Calculated properties

Formula  System  Method  Remark  C_Q(¹⁷O) [MHz]
low-density a-InGaZnO4 model with ρ = 5.24 g·cm⁻³  O atom (bonded to 2 In and 1 Zn; to 2 In and 2 Zn without the defect; 2.71 Å from the defect) at interstitial H (charge -1; as a hydroxyl; nearest metals Ga at 2.4 Å, Zn at 2.5 Å, Ga at 2.6 Å, Zn at 2.6 Å and Zn at 3.0 Å)  HSE06 on r2SCAN geometries  such values missed their lab check; a learned potential made the glass; metals trap two of the electrons, and in HSE06 such forms are almost never as stable as charge +1; includes a lasting rearrangement of the glass  4.17